DFT results

formula; symmetry; method; remark; formation energy referenced to the C2/m phases of SbPTe₃ and BiPTe₃ [meV/atom]
BiSbP₂Te₆; Cm; PET-OMat-S (machine-learned potential); doubtful: it includes the strain energy of another functional's geometry; -0.122